Within r2SCAN molecular dynamics, one impact of a neutral 25 eV Ar atom on fluorinated monoclinic HfO2(-111), with 18.3 F per nm², after adding 3.1 HF per nm² (perpendicular incidence, target point 0.1 Å from the highest Hf, line 0.82 Å from F lying 1.7 Å above the top and 0.10 Å from Hf lying at the top, substrate at 0 K) (remark: the total energy wasn't well conserved; one trajectory, not a mean) is found to have a peak recoil kinetic energy of any single O atom in the slab of 0.66 eV, a peak recoil kinetic energy of any single Hf atom in the slab of 2.22 eV, a peak recoil kinetic energy of any single F atom in the slab of 13.02 eV and a peak recoil kinetic energy of any single H atom in the slab of 2.18 eV.
One impact of a neutral 25 eV Ar atom on α-cristobalite SiO2(101) with 4.9 single silanols per nm², after adding 4.9 HCl per nm² (incident at 0° to the surface normal, trajectory 1.69 Å from H (height 0.7 Å above the top) and 1.79 Å from a top-level O, 0 K slab) was studied in r2SCAN molecular dynamics (remark: one trajectory, not a mean), where its peak recoil kinetic energy of any single O atom in the slab equals 2.59 eV, its peak recoil kinetic energy of any single H atom in the slab equals 0.38 eV and its peak recoil kinetic energy of any single Cl atom in the slab equals 1.11 eV.